monoclinic Cd2Ge2AsP3 in #5 was studied in DFT-HSE06, where its least vertical distance from the electrons' band to the next, near its edge, in HSE06, up to 5 eV equals 0.52 eV.